## gas-phase reaction TiCl3(NH2) → TiCl2(NH2) + Cl
PBE0-D3(BJ) results
Ti-Cl distance to the leaving ligand in the reactant: 2.193 Å
total Wiberg-Mayer bond order to the leaving ligand: 0.97
relaxed force constant of the bond that breaks: 244 N/m
Bader charge on the leaving ligand in the reactant: -0.57 e
electronic dissociation energy to unrelaxed fragments: 424 kJ/mol